* gaseous Te(tBu), name: (tert-butyl)tellurium: binary-encounter-Bethe (BEB) theory on Hartree-Fock orbitals with an ωB97M-V threshold (remark: not checked against measurements) total electron-impact ionization cross section at 70 eV 15.8 Å², total electron-impact ionization cross section at 100 eV 15.0 Å², total electron-impact ionization cross section at 200 eV 11.4 Å², total electron-impact ionization cross section at 500 eV 6.51 Å², total electron-impact ionization cross section at 1000 eV 3.90 Å²
* 4H-SiC (P6₃mc), complex formed by substitutional boron on the silicon site and hydrogen in an interstitial position, 4H polytype, charge -1, spin 1/2, on the hexagonal site of Si, about C3v symmetry, nucleus: C with 1 H at 1.09 Å and 3 Si at 1.85 Å, 2.8 Å from the atom with the most spin: r2SCAN on HSE06 geometries net spin on the atom (in its Voronoi cell) 0.028 electrons
* gaseous In2(OtBu)6 in the saturated vapor over solid In2(OtBu)6, molecular crystal, space group P-1, 1 formula unit per primitive cell, an ordered model of a disordered crystal: rev-vdW-DF2 (remark: this method missed its lab check on differences between like compounds; melting and decomposition are ignored; this method overstates metal-organics' vapor pressures, on average over tenfold; a very soft mode may overstate the entropy and pressure; this functional's sublimation energies depend on the pseudopotentials) mole fraction (at the temperature where the vapor pressure is 1 Torr) 1
* gas-phase ion-pair formation e⁻ + Al(NEtMe2) → Al⁻ + NEtMe2⁺ + e⁻: ωB97M-V//ωB97X-D3(BJ) (remark: not checked against measurements) thermochemical threshold energy at 0 K 7.86 eV
* Hf(OiPr)4 adsorbed on Si(100)-(2×1), with one Cl on each dimer atom, coverage 0.42 per nm², intact: r2SCAN+rVV10 deformation energy of the surface 0.01 eV, deformation energy of the adsorbate 0.04 eV, interaction energy of the deformed adsorbate and surface -0.87 eV, nonlocal dispersion term of the adsorption energy -0.62 eV
* gaseous Ti(NMe2)(OH)2, name: (dimethylamido)dihydroxotitanium: binary-encounter-Bethe (BEB) theory on Hartree-Fock orbitals with an ωB97M-V threshold (remark: not checked against measurements; Hartree-Fock's electronic state may differ from DFT's) total electron-impact ionization cross section at 50 eV 13.6 Å², total electron-impact ionization cross section at 70 eV 14.8 Å², total electron-impact ionization cross section at 100 eV 14.7 Å², total electron-impact ionization cross section at 200 eV 12.2 Å², total electron-impact ionization cross section at 500 eV 7.38 Å², total electron-impact ionization cross section at 1000 eV 4.53 Å²
* gaseous PtO, 10 Pa in 100 Pa N₂: unimolecular rate theory on r2SCAN-D4//PBE0-D3(BJ) (remark: the same calculation in ωB97M-V missed its lab check on main-group rates; spin-orbit coupling is treated only roughly; a ground state's spin is unsure) log10 of an upper bound on the total one-step unimolecular decomposition rate in s⁻¹ (100 °C) -50.7, log10 of an upper bound on the total one-step unimolecular decomposition rate in s⁻¹ (200 °C) -38.6, log10 of an upper bound on the total one-step unimolecular decomposition rate in s⁻¹ (300 °C) -30.7, log10 of an upper bound on the total one-step unimolecular decomposition rate in s⁻¹ (400 °C) -25.1
* α-cristobalite SiO2(101) with 4.9 Cl per nm², reaction Cl* + aniline → NHPh* + HCl, 1.63 nm² cell, gas at 10 Pa: transition-state theory on r2SCAN+rVV10 (remark: not checked against measurements) Arrhenius activation energy of desorption of the gaseous product (250 °C) 0.23 eV, log10 of the prefactor of desorption of the gaseous product in s⁻¹ (250 °C) 15.0, log10 of the rate constant of desorption of the gaseous product in s⁻¹ (250 °C) 12.8
* TiSi₂ (Fddd), substitutional chromium on the silicon site, a < b < c: GGA-PBEsol (remark: it's magnetic in only some functionals) local magnetic moment of the Cr defect atom along the cell's 0.00 μB
* TS of the ligand exchange SiHCl₃(g) + Al(C₂H₅)₃(g) → SiCl₃CH₂CH₃(g) + AlH(C₂H₅)₂(g), S = 0 pathway: ωB97X-D3(BJ) Al-H distance (forming bond) 1.73 Å, Al-H Mayer bond order (forming bond) 0.38
* V_O defect in the interface region of HfO₂ on Si(001), 0.3 Å into the amorphous HfO2 from interface 1, the upper (001) face of Si against HfO2, total charge 0, reaction: among the atoms of the O vacancy + H2, a step that breaks Si-H, Si-H and O-Hf and forms Si-H and Si-H: RPBE (remark: one path at one site in one model; a more direct path may be much lower; not checked against measurements) energy of the transition state relative to the neutral site alone and H2 in the gas 1.40 eV
* hydroxylated (1̄11) surface of monoclinic ZrO₂, with 4.5 bridging OH groups per nm², MoO2Cl2 adsorbed on a full inhibitor layer of acetylacetone (enol) (bound by Hacac + OH* → C5H7O2* + H2O; 3.0 per nm²), supercell area 1.33 nm², p_gas = 10 Pa: transition-state theory on r2SCAN+rVV10 (remark: not checked against measurements; with estimated vibrations) log10 of the equilibrium fractional coverage by the intact molecule, ignoring reactions (400 °C) -8.0
* C (Fd-3m), Al on C's site, net spin 2 μB at charge +1 and 1 μB at charge 0: r²SCAN (remark: less sure for a partly filled level; one charge would lose its carrier to a band) mass-weighted displacement ΔQ between the charge states (+1/0) 0.20 amu^½ Å, largest displacement of an atom between the charge states (+1/0) 0.02 Å
* aqueous oxidation of the Ge-Ge bond of GeH(GeH3)(SiH3)-GeH3 (a cluster model of SiGe) by peracetic acid, etchant conc. 1 M, single-step oxidation, 3 added explicit H₂O: ωB97M-V/C-PCM//B3LYP-D4 (remark: this method missed its lab check; B3LYP-D4 and ωB97M-V disagree, so the saddle may be misplaced; probably too high, as this functional overestimates saddles with a long O-O bond; ωB97M-V's barriers for Ge and SiGe are far above those from measured etch rates) Gibbs energy barrier at 25 °C (largest rise from the reactants or any minimum reached first) 166.6 kJ/mol, log10 of the Eyring rate per bond in s⁻¹ (25 °C, 1 mol/L of etchant) -16.4
* NiCl₂/Si₂H₆ thermal ALD of NiSi₂ (NiCl₂ dosed first) on Si-terminated NiSi₂(111), doses: 10 Pa for 2 s then 100 Pa for 10 s, with 5 s purges: a mean-field microkinetic model on r2SCAN+rVV10//rev-vdW-DF2 (worse than guessing on published processes) (remark: this model missed its lab check; growth from the precursor alone may be false; some by-products' volatility is assumed; saturation is unsure, as dense layers rebuild the surface; self-limited growth, off the film's composition) net Ni growth per cycle (200 °C) 1.6 atoms/nm², net Si growth per cycle (200 °C) 0.89 atoms/nm²
* amorphous In-Ga oxide (In:Ga = 3:1), O atom (neighbours Ga at 1.91 Å (which has 5 O), In at 2.15 Å (5 O), In at 2.20 Å (5 O), In at 2.51 Å (6 O); 2.63 Å from the defect) at an O vacancy (charge +1; the missing O was bonded to 3 In and 1 Ga; nearest metals In at 2.1 Å, In at 2.1 Å, Ga at 2.4 Å, In at 2.6 Å and In at 3.6 Å): r²SCAN (remark: a learned potential made the glass; it may ionize in a larger cell; this form is never the stable one in HSE06) net s spin on the atom (in its PAW sphere) 0.005 electrons, net p spin on the atom (in its PAW sphere) 0.038 electrons
* bond scission of adsorbed Mo(CO)₄ that gives Mo(CO)₃* and CO* on Si-terminated MoSi₂(112) with the tetragonal crystal structure: RPBE//rev-vdW-DF2 activation barrier from the adsorbed reactant 0.75 eV
* amorphous HfO₂ with 6.7 OH per 100 Å² of surface, reaction Hf(NMe2)4 → HfC8H24N4(H)* (in which the surface's O-H bond parts, with what it took from the surface in brackets; Hf(NMe2)4 = tetrakis(dimethylamido)hafnium) at a full inhibitor layer of trimethoxy(phenyl)silane (bound by SiPh(OMe)3 + H* → SiC8H11O2* + CH4O; 2.5 per nm²), less one molecule per cell,, supercell area 1.19 nm², p_gas = 10 Pa: transition-state theory on optB88-vdW//r2SCAN+rVV10 (remark: not checked against measurements; a product has no bond to the surface, and might desorb; one patch of a glass that a learned potential made; the product can fall back, so it assumes a further step that takes 1 s; the reference layer relaxed to a lower form; with estimated vibrations) log10 of the net rate per site in s⁻¹, ignoring competing reactions (150 °C) -13.0, log10 of the net rate per site in s⁻¹, ignoring competing reactions (250 °C) -14.5, log10 of the net rate per site in s⁻¹, ignoring competing reactions (350 °C) -15.5
* beta-Si₃N₄, substitutional boron on the nitrogen site, B relaxed away from the 2c N site (site on the triad axis), neutral charge state, 1E20 defects/cc, mean over directions: r2SCAN + T-matrix and Boltzmann transport (remark: this method missed its lab check; this method makes the pure crystal's conductivity far too high) lattice thermal conductivity at 200 K 211 W/(m K), lattice thermal conductivity at 400 K 97.5 W/(m K), lattice thermal conductivity at 600 K 64.3 W/(m K)
* Ni(PF3) adsorbed on Ni/Si-terminated NiSi(111): rev-vdW-DF2 shortest bond from adsorbate Ni to surface Si 2.25 Å, shortest bond from adsorbate Ni to surface Ni 2.47 Å, Ni-P bond length within the adsorbate 2.07 Å, F-P bond length within the adsorbate 1.58 Å
* gas-phase reaction Hf(CH3O)(MeCp)2(CH3) + cyclo[CH2SiH2CH2SiH2] → Hf(CH2SiH2CH2SiH2CH3)(CH3O)(MeCp)2, second reactant: a molecular model of a carbosilane ring of two Si; surface modeled: a low-k organosilicate: transition-state theory with Eckart tunneling on r2SCAN-D4//ωB97X-D3(BJ) (remark: not checked against measurements; another of the model's groups binds in the highest saddle, which may lie too low) log10 of the rate constant in cm³ molecule⁻¹ s⁻¹ (100 °C, high-pressure limit) -42.5, log10 of the rate constant in cm³ molecule⁻¹ s⁻¹ (200 °C, high-pressure limit) -37.1, log10 of the rate constant in cm³ molecule⁻¹ s⁻¹ (300 °C, high-pressure limit) -33.6, log10 of the rate constant in cm³ molecule⁻¹ s⁻¹ (400 °C, high-pressure limit) -31.1
* uncovered (111) face of CoSi₂ with a terminal silicon–cobalt–silicon trilayer, Cl atom (in Cl3Hf; bonded to Hf, and to Si of the surface; one of 2 alike) of reacted HfCl4 (split into Cl3Hf (on Co and Si) and Cl (on Co and Si)), coverage 0.91 × 10¹⁴ cm⁻²: r2SCAN ΔSCF on r2SCAN+rVV10 geometries (remark: not checked against measurements; other products may be lower) core-level Cl 2p3/2 binding-energy shift (relative to Cl bonded to Hf in gaseous HfCl4, after adding the adsorbate-free surface's work function) -2.06 eV, initial-state part of the Cl 2p3/2 shift (relative to Cl bonded to Hf in gaseous HfCl4, after adding the adsorbate-free surface's work function) 0.69 eV, final-state (screening) part of the Cl 2p3/2 shift (relative to Cl bonded to Hf in gaseous HfCl4, after adding the adsorbate-free surface's work function) -2.75 eV
* a Si dangling bond (backed by two Ge and one O) with B in place of the Si near the interface of HfO2/SiO2 on Si0.75Ge0.25(001) strained to Si, 0.4 Å into the Si0.75Ge0.25 from interface 4, the lower (001) face of Si0.75Ge0.25 against SiO2: HISS (remark: one site in one model; not checked against measurements) passivation reaction energy (negative if exothermic) exchanging atoms with α-rhombohedral B and Si (Fermi level at mid-gap of Si0.75Ge0.25) -0.35 eV
* aqueous cleavage of the Si-O bond of Si(OH)2-O in the ring Si(OH)2O(SiH2O) (a cluster model of strained SiO2) by F⁻, 3 extra explicit H2O, [etchant] = 1 M, associative pathway: B3LYP-D4/C-PCM (remark: this method missed its lab check) Gibbs energy rise at 25 °C (between the two points that set ωB97M-V's barrier) 23.6 kJ/mol